Computed values

HSE06 gives V substituting for Ge (site 2 of 2) in SnGe3O8 [C2/m] (1 in 9) a calculated widest gap near the Fermi level of 3.389 eV, a calculated gap between filled and empty levels of 3.389 eV, a net spin moment of the cell of 1 μB and a largest spin moment on one atom of 0.866 μB.
AM05 gives the neutral Ta self-interstitial (Ta_i) in La2TaNbO8 [C2, no. 5] (24 atoms per supercell) a calculated widest gap near the Fermi level of 2.592 eV and a calculated gap between filled and empty levels of 0.000 eV.
r²SCAN+D3(BJ) gives a substitutional Cl impurity at the S site (ClS) (site 1 of 2) in InPS2Se2 [P1, no. 1] (1 out of 12) (remark: doubtful) a calculated widest gap near the Fermi level of 0.838 eV.
DD-PBE0 gives a substitutional In impurity at the Al site (InAl) (site 2 of 2) in GaAl6P7 [R3, no. 146] (1 out of 12) a calculated widest gap near the Fermi level of 2.229 eV and a calculated gap between filled and empty levels of 2.229 eV.
evGW@r²SCAN predicts that a substitutional Se impurity at the Te site (SeTe) (site 3 of 6) in CdHg3Zn2Te6 [Pm, no. 6] (1 out of 12) has a calculated widest gap near the Fermi level of 0.550 eV and a calculated gap between filled and empty levels of 0.550 eV.
HSE06 gives a substitutional In impurity at the Ga site (InGa) in ZnGa2SiAs4 [I-42m, no. 121] (1 out of 10) a calculated widest gap near the Fermi level of 1.650 eV and a calculated gap between filled and empty levels of 1.650 eV.
r²SCAN+D3(BJ) gives a substitutional K impurity at the Sr site (KSr) in Sr2CuSi2O7 [P-42_1m, no. 113] (1 out of 8) a calculated widest gap near the Fermi level of 2.612 eV and a calculated gap between filled and empty levels of 0.000 eV.
r2SCAN gives a neutral As-on-In antisite defect (AsIn) (next to 1 As and 3 Sb) in In2Al5As6Sb [Cm, no. 8] (42 atoms per supercell) a calculated widest gap near the Fermi level of 0.682 eV and a calculated gap between filled and empty levels of 0.682 eV.